Calculated properties

With rev-vdW-DF2, we obtain for HNEtMe adsorbed on bare Cu(111) (1.14 intact molecules per nm²) a shortest bond from adsorbate N to surface Cu of 2.16 Å.

Calculations on the complex of a regular Si–Si bond and added H close to the Si(001)–SiO<sub>2</sub> interface (structural model 3) (1.6 Å deep in Si, measured from interface 1) with DFT-r2SCAN (remark: one site in one model; the defect moves or rebonds away from this site; not checked against measurements) yield a binding energy (positive if bound) relative to a free H atom (charge +1 before and after) of 3.16 eV and a binding energy (positive if bound) relative to a free H atom (Fermi level at the VBM of Si) of 1.94 eV.

With HSE06 ΔSCF on r2SCAN geometries, we obtain for N on O's site next to a vacancy of O in alpha-Al2O3 (R-3c) (charge -1, atom: O with 4 Al at 1.83 to 2.02 Å, 2.6 Å from the defect) (remark: such values missed their lab check) a core-level O 1s binding-energy shift (relative to the perfect crystal) of -0.67 eV.

Calculations on wurtzite ZnO with Li on 4.17% of the cation sites and Al on 4.17% of the cation sites (stress-free, one quasi-random Zn44Li2Al2O48 cell) with r2SCAN+rVV10 yield an effective coordination number of Zn of 4.0, a mean bond length of Zn of 1.965 Å, an effective coordination number of Li of 4.0, a mean bond length of Li of 1.960 Å, an effective coordination number of Al of 4.0 and a mean bond length of Al of 1.786 Å.

Calculations on the reaction AsH3(g) → AsH2* + H* (dissociative adsorption; AsH2 goes to the Ge atom and H to the Si atom) at the two atoms of one dimer (bare Si and bare Ge) on Si<sub>0.5</sub>Ge<sub>0.5</sub> (001) 2x1, clean, fully strained to Si, in-plane strain −2.0% (slab model with a 2.36 nm² lateral cell) with r2SCAN+rVV10 (remark: this method missed its lab check on barriers; a higher saddle may lie on the way; one random arrangement of the alloy) yield a transition-state energy (relative to the separated reactants) of 0.12 eV and a reverse barrier of 2.33 eV.

Calculations on one impact of a neutral 5 eV Cl atom on monolayer MoS<sub>2</sub> (incident along the normal, aimed at a point 0.1 Å from the highest Mo atom, on a line that passes 1.77 Å from S at the top and 1.80 Å from S at the top, slab at 0 K, at the moment of the greatest force on the projectile) with PBEsol on r2SCAN geometries (remark: not checked against measurements; one trajectory, not a mean) yield a potential energy (relative to the slab at rest and the projectile far away) of 2.70 eV.

Calculations on Ti on Hf's site in a stack of amorphous HfO2 and amorphous SiO2 between TiN(001) electrodes with 1.7 more O per nm² (2.1 Å from the electrode's outer plane at interface 1 (with the amorphous HfO2), at a site bonded to 1 N + 6 O, 8.6×10¹³ per cm²) with LAK (remark: one site in one model) yield a number of Bader electrons that the electrode gains from the defect of -0.21 and a Bader charge of the Ti atom of 2.19 e.

Calculations on a surface O atom (bonded to H and 2 Ga; donating an H bond to O; 1.7 Å below the surface's top heavy atom; one of 8 alike) of hydroxylated β-Ga2O3(010), with 5.8 terminal OH and 5.8 bridging OH per nm² with r2SCAN on r2SCAN+rVV10 geometries yield a Bader charge of O (ground state) of -1.30 e, a Bader charge of O (with the core hole, counting its charge) of -0.81 e and a range of the initial-state O 1s shifts over the like atoms (highest less lowest) of 0.20 eV.